LDA predicts that Fe₂CaPAs (space group No. 107) (-2% axial strain in the [100] direction) has a DOS near EF (about ±0.2 eV) of 0.487 states/eV per atom, an E_strained − E_unstrained of 4.487 meV atom⁻¹ and an applied uniaxial stress (σ > 0 for tension) of -4.536 GPa. revPBE gives SiP₂O₇ (space group No. 176) (P63 starting geometry) a theoretical Eg^dir of 6.198 eV. GGA-PBE predicts that B5NP2As2 (space group R3m) has a volumetric mass density of 4.024 g/cm^3, a mean NN distance of 1.886 Å, an a of 3.204 Å, a unit-cell edge length c of 38.96 Å and an average first-shell bond length around the B site of 1.955 Å. GGA-PBEsol predicts that AlCu₆Si (space group No. 25) has a formation energy of -0.16 eV/atom.